First-principles data

| crystal | system | method | IP [eV] |
|---|---|---|---|
| thorium orthosilicate (ThSiO4) | slab model of the (110) surface, about 13 Å thick, with Se for the outermost O | HSE06 | 5.93 |